Calculated properties

According to r2SCAN meta-GGA, amorphous Al2O3 with a largely disordered Ni3Sr metal gate, with 7 O/nm² at the interface (remark: a learned potential made the glass; this method failed its lab check) has a gate electrode EWF of 3.744 eV.